DFT results

- Ca2La3Zn3 [Immm, #71]: r2SCAN Ca–Zn nearest-neighbor distance 3.15 Å, La–Zn nearest-neighbor distance 3.18 Å
- BaAs2O6 [C2/c, #15], substitutional La impurity at the Ba site (La_Ba), in the growth that favours it most: r2SCAN with HSE06 band edges formation energy at the VBM for charge state +1 -1.89 eV, formation energy at the VBM for charge state -1 5.64 eV
- Y4C7 [P2_1/c, #14]: HSE06 + SOC thermoelectric power of the undoped crystal at 600 K 36 uV/K, thermoelectric power of the undoped crystal at 900 K -27 uV/K
- V5CrGe2 [P-4m2, #115]: r2SCAN + SOC m_L(Cr) with spins along the c direction -0.006 μ_B, m_orb(Cr) for M ∥ a -0.009 μ_B
- Ta2FePd9 [P4/mmm, #123]: r2SCAN + SOC m_L(Fe) with spins along the c direction 0.048 μ_B
- La2MnGa10 [I4/mmm]: r2SCAN + SOC m_L(Mn) with spins along the c direction 0.003 μ_B, m_orb(La) for M ∥ a -0.006 μ_B, m_orb(Mn) for M ∥ a 0.027 μ_B
- P2Te4O13 [P2_1/c, #14]: r2SCAN+rVV10 and r2SCAN Fröhlich α (electrons) 6.83, hole Fröhlich coupling constant 4.62, polaron binding energy for holes 292 meV
- La8CoIrAu2 [P2/m, #10], gold-197 Mössbauer spectra: r2SCAN ΔE_Q(Au) -2.52 mm/s, electric field gradient V_zz at Au -23.7 ×10²¹ V/m², gold electric field gradient (EFG) asymmetry parameter 0.03
- CuMg2GaS4 [I-42m, #121]: r2SCAN polaron mass for holes 3.8 m_0
- PtAgAu2 [Cmmm]: r2SCAN electric field gradient V_zz at Pt -6.20 ×10²¹ V/m², platinum electric field gradient (EFG) asymmetry parameter 0.28, electric field gradient V_zz at Au 11.3 ×10²¹ V/m², gold electric field gradient (EFG) asymmetry parameter 0.83
- KNa3Au2Sb2 [Pm, #6]: r2SCAN+rVV10 modulus of the gold nuclear quadrupole coupling e²Qq/h 560 MHz, Au NQR frequency ν_NQR (highest line) 291 MHz
- AgBiCr2O8 [I-4], interstitial Cr: r2SCAN with HSE06 band edges (remark: further charges may be stable; By its imaginary polar vibration the perfect crystal would distort at 0 K, and these numbers are for the undistorted form) classical hole capture barrier (q = +2) 0.25 eV, PL peak position for radiative hole capture by the +2 charge state 0.81 eV